Cr2MnZnF8 in C2/m / MACE-MPA-0 (machine-learned potential) (remark: not the ground state) / lowest Γ-point phonon frequency excluding acoustic modes (imaginary reported as negative): 86.94 cm^-1
NbCo$_{4}$Al$_{5}$ in P4/mmm / DFT (PBEsol) / lowest Γ-point phonon frequency excluding acoustic modes (imaginary reported as negative): 98.71 cm^-1
VCoSi in R$\bar{3}$m / SevenNet-0 (machine-learned potential) / lowest Γ-point phonon frequency excluding acoustic modes (imaginary reported as negative): 138.3 cm^-1
TiTaNi$_{2}$Si$_{2}$ in Amm2 / PET-OMat-S (machine-learned potential) / lowest Γ-point phonon frequency excluding acoustic modes (imaginary reported as negative): 109.6 cm^-1
YCu4P2 in P42/mnm / PET-OMat-S (machine-learned potential) / lowest Γ-point phonon frequency excluding acoustic modes (imaginary reported as negative): 83.77 cm^-1
Cu$_{2}$ZrS$_{3}$ in C2/m / DFT (PBEsol) / lowest Γ-point phonon frequency excluding acoustic modes (imaginary reported as negative): 23.86 cm^-1
Fr2SnI4 in I4/mmm / PET-MAD-S 1.6+D3(BJ) (machine-learned potential) / lowest Γ-point phonon frequency excluding acoustic modes (imaginary reported as negative): 24.71 cm^-1
Sc$_{2}$Hf$_{2}$N$_{3}$ in C2/m / DFT (PBEsol) / lowest Γ-point phonon frequency excluding acoustic modes (imaginary reported as negative): 137.9 cm^-1
Fe2Co3Pt5 in P4/mmm / EAM (force field) / lowest Γ-point phonon frequency excluding acoustic modes (imaginary reported as negative): 41.92 cm^-1
La3ZnIn2 in P4/mmm / WC / lowest Γ-point phonon frequency excluding acoustic modes (imaginary reported as negative): 58.05 cm^-1
CdIn$_{4}$P$_{4}$Se in R3m / DFT (PBEsol) / lowest Γ-point phonon frequency excluding acoustic modes (imaginary reported as negative): 31.70 cm^-1
Ta$_{3}$Nb$_{4}$ in I4/mmm / DFT (PBEsol) / lowest Γ-point phonon frequency excluding acoustic modes (imaginary reported as negative): 38.78 cm^-1
Ti$_{3}$Zn$_{2}$Ga in P4/mmm / DFT (PBEsol) / lowest Γ-point phonon frequency excluding acoustic modes (imaginary reported as negative): 107.8 cm^-1
Ca3NiIn3Ge2 in P-62m / PET-OMat-S (machine-learned potential) / lowest Γ-point phonon frequency excluding acoustic modes (imaginary reported as negative): 75.46 cm^-1
Pt$_{4}$Ag$_{5}$ in I4/mmm / PET-OMAD-S (machine-learned potential) / lowest Γ-point phonon frequency excluding acoustic modes (imaginary reported as negative): 93.54 cm^-1
Ti$_{2}$Rh$_{3}$Cu in P$\bar{3}$m1 / PET-OMat-S (machine-learned potential) / lowest Γ-point phonon frequency excluding acoustic modes (imaginary reported as negative): 64.04 cm^-1
Zr$_{4}$InGeN$_{2}$ in P$\bar{6}$m2 / MACE-MPA-0 (machine-learned potential) / lowest Γ-point phonon frequency excluding acoustic modes (imaginary reported as negative): 66.93 cm^-1
Mg2Zn2Al in P4/mbm / N12 / lowest Γ-point phonon frequency excluding acoustic modes (imaginary reported as negative): 80.10 cm^-1
CdHg$_{3}$S$_{2}$Te$_{2}$ in R3m / Stillinger-Weber (force field) / lowest Γ-point phonon frequency excluding acoustic modes (imaginary reported as negative): 32.26 cm^-1
Y$_{3}$Fe$_{4}$Ga$_{4}$ in I$\bar{4}$3m / DFT (PBEsol) / lowest Γ-point phonon frequency excluding acoustic modes (imaginary reported as negative): 83.08 cm^-1
RuWO$_{5}$ in Pmma / DFT (PBEsol) / lowest Γ-point phonon frequency excluding acoustic modes (imaginary reported as negative): 43.05 cm^-1
Co2Al in Cmmm / DFT (PBEsol) / lowest Γ-point phonon frequency excluding acoustic modes (imaginary reported as negative): 94.58 cm^-1
Y5PtTe4 in I4/mmm / DFT (PBEsol) / lowest Γ-point phonon frequency excluding acoustic modes (imaginary reported as negative): 34.88 cm^-1
LaTiNi$_{2}$Ge$_{2}$ in P$\bar{3}$m1 / SevenNet-l3i5 (machine-learned potential) / lowest Γ-point phonon frequency excluding acoustic modes (imaginary reported as negative): 74.85 cm^-1